{"compound": "ruthenium (Ru)", "space_group": "No. 194", "system": "interstitial carbon paired with off-centre substitutional chlorine on the ruthenium site, 96-site supercell", "method": "r²SCAN", "C–Cl separation in the most stable configuration found [Å]": 2.46}